Simulation summary

Q: What does DFT-r2SCAN give for a (211) slab of NbZr₂Si₂ (P4/mbm)?
A: The surface energy is 2.2 J/m².

Task: estimate the G0W0 from r²SCAN (with r²SCAN's spin-orbit coupling added) result for CsSc3Te5 (P21/m).
Answer: calculated least direct gap by G0W0 with spin-orbit coupling 1.20 eV and calculated excess of the least direct gap over the band gap by G0W0 with spin-orbit coupling 0.00 eV

Q: What does DFT-r2SCAN give for ScCuS₂ (P3̄m1)?
A: The electronic permittivity by r2SCAN is 7.70.

Q: What does DFT-r2SCAN give for HfZrO4 (C2/m)?
A: The shear modulus is 52 GPa and the Young's modulus is 141 GPa.

Q: What does DFT-r2SCAN give for ZrMgO₃ (R3c)?
A: The shear modulus is 89 GPa and the Young's modulus is 226 GPa.

Task: estimate the DFT-r2SCAN result for a (110) slab of CuFeTiSb (F4̄3m).
Answer: work function 4.4 eV

Task: estimate the DFT-r2SCAN result for Nb₄Sn₇O₂₄ (P2/m).
Answer: bulk modulus 171 GPa

Task: estimate the the study of doping limits (r²SCAN+rVV10, against HSE06's band edges) result for Sr3Ag2S4 (P63mc).
Answer: p-type doping limit above the valence-band top 0.32 eV, n-type doping limit below the conduction-band bottom 1.01 eV and lower doping limit 0.32 eV

Q: What does DFT-HSE06 give for Ge₂SiN₄ (P2₁/m)?
A: The calculated band gap is 4.5 eV.

Q: What does DFT-r2SCAN give for Ni₆TaTe₂ (I4mm)?
A: The density is 9.83 g/cm³, the energy above competing phases is 29 meV/atom, the cohesive energy is 4.70 eV/atom and the states at Fermi level is 0.51 per eV per atom.

Task: estimate the DFT-r2SCAN result for IrCu3H (Imma).
Answer: calculated band gap 0.0 eV

Task: estimate the DFT-HSE06 result for SnMg₁₄Te₁₆ (Imm2).
Answer: calculated band gap 1.4 eV

Q: What does DFT-r2SCAN give for TaCr₁₅LaSr₁₅O₆₄ (P4̄)?
A: The density is 4.28 g/cm³, the energy above competing phases is 27 meV/atom and the cohesive energy is 5.41 eV/atom.

Task: estimate the DFT-r2SCAN result for AgY₄Na₃Se₄S₄ (Cm).
Answer: net magnetic moment 0.0 μB per atom

Task: estimate the r²SCAN+rVV10 result for InCdAgSe₃ (Cm).
Answer: net magnetic moment 0.0 μB per atom

Q: What does DFT-r2SCAN give for a (100) slab of AlGd (Pbcm)?
A: The surface energy is 1.2 J/m².